- hexagonal Al3BC3 (space group P6_3cm, no. 185), neutral vacancy on the Al sublattice, Al-rich growth conditions: r2SCAN defect formation enthalpy ΔH_f 6.00 eV